Calculated properties

## Zn3S2Te (P3m1)
PET-OMat-S (machine-learned potential) results
G_VRH: 26.65 GPa
Hill-averaged Young's modulus: 68.92 GPa
elastic stiffness c11: 96.72 GPa
elastic stiffness c12: 34.51 GPa
elastic stiffness c13: 32.04 GPa
elastic stiffness c33: 109.8 GPa